Q: What does DFT (r2SCAN) give for ScFeGa (No. 74)?
A: The Im ε_inter at ħω = 0.5 eV is 52, the Im ε_inter at ħω = 0.75 eV is 45, the Im ε_inter at ħω = 1 eV is 37, the Im ε_inter at ħω = 1.25 eV is 24, the Im ε_inter at ħω = 1.5 eV is 22 and the Im ε_inter at ħω = 2 eV is 16.

Q: What does DFT (r2SCAN) give for Ti2Fe3Sn (No. 194)?
A: The Im ε_inter at ħω = 3 eV is 16 and the Im ε_inter at ħω = 5 eV is 5.9.

Q: What does DFT (r2SCAN) give for Nb4Cr3Ru (Pmmm)?
A: The Im ε_inter at ħω = 0.5 eV is 51, the Im ε_inter at ħω = 0.75 eV is 32, the Im ε_inter at ħω = 1 eV is 27, the Im ε_inter at ħω = 1.25 eV is 31, the Im ε_inter at ħω = 1.5 eV is 31 and the Im ε_inter at ħω = 2 eV is 33.

Q: What does DFT (r2SCAN) give for La2RhAl7 (No. 115)?
A: The Im ε_inter at ħω = 0.5 eV is 65, the Im ε_inter at ħω = 0.75 eV is 40, the Im ε_inter at ħω = 1 eV is 42, the Im ε_inter at ħω = 1.25 eV is 41, the Im ε_inter at ħω = 1.5 eV is 39 and the Im ε_inter at ħω = 2 eV is 27.

Task: estimate the DFT (r2SCAN) result for La2Pd12P7 (No. 147).
Answer: Im ε_inter at ħω = 3 eV 9.0 and Im ε_inter at ħω = 5 eV 7.8

Task: estimate the DFT (r2SCAN) result for MoMnRhSi (No. 216).
Answer: Im ε_inter at ħω = 3 eV 28 and Im ε_inter at ħω = 5 eV 12

Task: estimate the DFT (r2SCAN) result for CaY4Pd15 (P4/mmm).
Answer: Im ε_inter at ħω = 3 eV 20 and Im ε_inter at ħω = 5 eV 9.7

Q: What does DFT (r2SCAN) give for In3Ga2Sn3 (No. 71)?
A: The Im ε_inter at ħω = 3 eV is 5.9 and the Im ε_inter at ħω = 5 eV is 1.3.